When MgAl2 (I4_1/amd, tetragonal) is calculated with r2SCAN + spin-orbit coupling (remark: not checked against measurements), the product ρλ of resistivity and mean free path (constant mean free path, along a) is 7.31 ×10⁻¹⁶ Ω m², the product ρλ of resistivity and mean free path (constant mean free path, along c) is 8.31 ×10⁻¹⁶ Ω m² and the product ρλ of resistivity and mean free path (constant mean free path, averaged over directions) is 7.61 ×10⁻¹⁶ Ω m².
We ran r2SCAN on a Zn atom (bonded to 3 O; to 4 O without the defect; 2.58 Å from the defect) at an O vacancy holding one H (charge +1; as H on metal; the missing O was bonded to 2 In, 1 Ga and 1 Zn; nearest metals Ga at 1.7 Å, In at 2.4 Å, Zn at 2.6 Å, In at 2.8 Å and Zn at 3.2 Å) in am-InGaZnO4 (remark: not checked against measurements; a learned potential made the glass; without the cell's charged background, about 0.2 eV higher per unit of positive charge; with the core hole its sign may differ) and found that its initial-state Zn 1s binding-energy shift (relative to its element's mean in the defect-free film) is 0.69 eV and its initial-state Zn 1s binding-energy shift (relative to the same atom without the defect) is 0.90 eV.
When an isolated AlN(10-10) slab of 6 cation planes built from the P6_3mc wurtzite phase (after in-plane lattice relaxation, areas referred to the as-cut slab, bare surfaces) is calculated with r2SCAN+rVV10 (remark: not checked against measurements; the k-mesh can miss a band edge), the ionisation energy (mean of both faces) is 5.82 eV, the electron affinity (mean of both faces) is 2.62 eV and the calculated band gap (counting any surface states) is 3.20 eV.
We ran B2GP-PLYP-D3(BJ)//ωB97X-D3(BJ) on the gas-phase dissociative ionization e⁻ + SiF(NMe2)2 → SiF(NMe2) + NMe2⁺ + 2 e⁻ (remark: not checked against measurements; a ground state's spin is unsure; the ion is taken intact, though it has a lower isomer) and found that its thermochemical threshold energy at 0 K is 10.72 eV.
We ran r2SCAN on an O atom (bonded to 1 In, 1 Ga and 2 Zn; 2.49 Å from the defect) at interstitial H (charge -1; as a hydroxyl; nearest metals Zn at 2.3 Å, Zn at 2.4 Å, In at 2.5 Å, Ga at 2.6 Å and Ga at 2.8 Å) in amorphous mixed oxide of indium, gallium and zinc in the atomic proportions 1:1:2 (remark: such values missed their lab check; a learned potential made the glass; it may ionize in a larger cell; metals trap two of the electrons, and in HSE06 such forms are almost never as stable as charge +1) and found that its quadrupole coupling C_Q of ¹⁷O is 2.65 MHz and its field-gradient asymmetry η is 0.56.
When the gas-phase dissociative electron attachment e⁻ + Ta(NtBu)Cl3 → Ta(NtBu)Cl2 + Cl⁻ is calculated with B2GP-PLYP-D3(BJ)//ωB97X-D3(BJ) (remark: not checked against measurements), the thermochemical threshold energy at 0 K is 1.50 eV.
When Al(N(CH3)2)(EtCp) adsorbed on Al/Ir-terminated IrAl(110) is calculated with rev-vdW-DF2, the Al-N bond length within the adsorbate is 1.81 Å and the C-N bond length within the adsorbate is 1.45 Å.
When the removal of one surface atom as HfF4(g) on structurally rearranged fluorine-bearing amorphous HfO2 with 5.0 oxygen atoms per square nanometer each replaced by 2 F (surface unit cell of 1.20 nm²) is calculated with RPBE//r2SCAN+rVV10 (remark: not checked against measurements; a rebuilt layer, which a real surface needn't reach; an upper bound; one patch of a glass that a learned potential made), the removal energy (at the easiest site found, with any ligands taken from the surface) is 0.84 eV.
We ran HSE06 on C on Si's site next to interstitial Cu in α-quartz SiO2 (P3221) (charge +2, spin 1/2, about C1 symmetry, nucleus: O with 1 Si at 1.61 Å and 1 Cu at 1.80 Å, 1.8 Å from the atom with the most spin) (remark: the sign means little, as η is near 1) and found that its quadrupole coupling eQVzz/h of ¹⁷O is -4.51 MHz and its field-gradient asymmetry η is 0.98.
We ran LAK on r2SCAN geometries on an O atom (bonded to 2 In and 2 Zn; 2.91 Å from the defect) at an O vacancy holding one H (charge -1; as H on metal; the missing O was bonded to 3 In; nearest metals In at 1.5 Å, In at 2.2 Å, Ga at 2.5 Å, In at 2.7 Å and In at 3.5 Å) in amorphous In-Ga-Zn oxide (In:Ga:Zn = 3:1:2) (remark: such values missed their lab check; a learned potential made the glass; it may ionize in a larger cell; metals trap two of the electrons, and in HSE06 such forms are almost never as stable as charge +1; includes a lasting rearrangement of the glass) and found that its quadrupole coupling C_Q of ¹⁷O is -1.98 MHz.
When a C atom (bonded to H and 2 C; one of 3 alike) of intact adsorbed pyridine on clean Cu(111) (surface concentration Γ = 1.14 nm⁻²) is calculated with r2SCAN on r2SCAN+rVV10 geometries (remark: a charge-transfer final state, so the main line may lie higher), the Bader charge of C (with the core hole, counting its charge) is -1.28 e and the adsorbate's gain of Bader electrons with the core hole (which overstates the charge transfer) is 0.85.
We ran r2SCAN+rVV10 on one CO molecule in amorphous SiOC (9 at.% C, no H, modeled as Si42C10O64) (at the bottleneck of one simulation cell, within a ring of 9 Si and 9 O, centered 2.43 Å from the nearest atom of the unperturbed glass, shortest contact C···O 2.55 Å) (remark: the glass is a bond-switching model; for the intact gas, which may also react with the glass) and found that its length of the hop over the barrier is 2.4 Å, its largest net move of an atom of the glass in the hop over the barrier is 0.2 Å, its barrier of that single hop from its shallower side (at coarser settings) is 0.01 eV and its barrier of that single hop from its deeper side (at coarser settings) is 0.36 eV.